FeReO₅ (C2/c, #15) by r2SCAN+U → formation energy per atom -1.67 eV per atom
HgMnV₂O₆ (I4/mmm, #139) by r2SCAN+U → formation energy per atom -2.01 eV per atom
AgFe₂O₂(AsO₄) (Fdd2, #43) by GGA-PBE → formation energy per atom -1.07 eV per atom
NaCaIrH₆ (F-43m, #216) by r²SCAN → formation energy per atom -0.65 eV per atom